Computed values

1. BaSi6N8 [Imm2], +3.6% shear strain between [001] and [010]: HSE06@PBE calculated smallest direct gap 4.996 eV
2. RbLuAsI [R3m]: SCAN volume 33.7 Å³/atom